First-principles data

HSE06+D3 gives C16H4F6P2Se2 [P-1, No. 2] an average volume per atom of 13.2 A^3/atom.
DD-r²SCANH gives InAlO3 [R3c, No. 161] (ε_biax = -1% in the (0001) plane) a theoretical band gap of 5.50 eV.
rVV10 predicts that HfTeHI [R3m] has an average volume per atom of 23.3 A^3/atom.
PET-OMat-S (machine-learned potential) gives Mg4NiRhFe2Sb4 [I222, No. 23] (remark: without LO-TO splitting) a highest optical phonon frequency at Γ of 258 1/cm.